According to HSE, a neutral Te vacancy (site 4 of 5) in Cd4HgTe5 in Cm (30-atom cell, from the pure elements) (remark: doubtful: it includes the strain energy of another functional's geometry) has a formation energy of 2.13 eV.

According to PET-OMat-S (machine-learned potential), neutral H at an interstitial site in In3N7Sc4 in Imm2 (28-atom cell, chemical potentials of the pure elements) has a formation energy of 1.04 eV.

According to HSE, a neutral Cs vacancy defect (site 4 of 4) in Cs4O5Sb2 in Cm (44-atom cell, chemical potentials of the pure elements) (remark: doubtful: it includes the strain energy of another functional's geometry) has a formation energy of 3.74 eV.

At the r²SCAN level, a neutral Pd vacancy defect (site 1 of 7) in Pd13Pt3 in Amm2 (32-site supercell, μ_Pd at the Pd-rich limit) (remark: doubtful) shows a formation energy of 1.32 eV.

According to r2SCAN-L, neutral vanadium on the Si site in Si2VZr2 in P4/mbm (30-atom cell, chemical potentials of the pure elements) (remark: doubtful: it includes the strain energy of another functional's geometry) has a formation energy of 3.28 eV.

At the r2SCAN+rVV10 level, a neutral Cu vacancy defect (site 2 of 2) in Cu4Ni3 in I4/mmm (35-site supercell, μ_Ni at the Ni-rich limit) (remark: doubtful: it includes the strain energy of another functional's geometry) shows a formation energy of 1.61 eV.

At the vdW-DF3-opt2 level, a neutral Al vacancy defect in AlGa5P4Sb2 in Pmm2 (48-atom cell, chemical potentials of the pure elements) (remark: doubtful: it includes the strain energy of another functional's geometry) shows a formation energy of 3.98 eV.

According to PET-MAD-S 1.6 (machine-learned potential), a neutral Ti vacancy in TiRhPdCu in Pmmm (32-atom cell, from the pure elements) has a formation energy of 2.67 eV.

At the r2SCAN+D3(BJ)+SOC level, a neutral Cu vacancy (next to 1 Au, 1 Cu and 6 Sn) in Au2Cu3InSn6 in Cm (36-atom cell, from the pure elements) (remark: doubtful: it includes the strain energy of another functional's geometry) shows a formation energy of 0.32 eV.

According to HSE, a neutral Ga vacancy defect (site 1 of 5) in AlAsGa5N5 in Cm (36-atom cell, chemical potentials of the pure elements) (remark: doubtful: it includes the strain energy of another functional's geometry) has a formation energy of 1.43 eV.

At the PET-OMAD-S (machine-learned potential) level, a neutral S vacancy defect (site 3 of 3) in AlCdLa3S7 in P63 (24-atom cell, chemical potentials of the pure elements) shows a formation energy of 2.63 eV.

At the r2SCAN+SOC level, a neutral C vacancy defect in C2PSeTi4 in P-6m2 (32-atom cell, chemical potentials of the pure elements) (remark: doubtful: it includes the strain energy of another functional's geometry) shows a formation energy of 2.78 eV.

According to SevenNet-l3i5 (machine-learned potential), a neutral Ge vacancy defect (next to 4 Sn) in ordered Si0.5Ge0.2Sn0.3 in Imm2 (30-atom cell, chemical potentials of the pure elements) has a formation energy of 0.96 eV.

According to PET-OMat-S (machine-learned potential), neutral Co on the Ge site (site 3 of 3) in ordered CoGe0.625Si0.375 in R3 (32-atom cell, chemical potentials of the pure elements) has a formation energy of 1.00 eV.

According to LDA, neutral Al on the Sb site (site 2 of 3) in AlAs4Ga6Sb3 in Cm (42-atom cell, chemical potentials of the pure elements) (remark: doubtful: it includes the strain energy of another functional's geometry) has a formation energy of 1.33 eV.

According to HSE, a neutral Se vacancy (site 2 of 3) in Pb4Se3Te in C2/m (32-atom cell, from the pure elements) has a formation energy of 2.42 eV.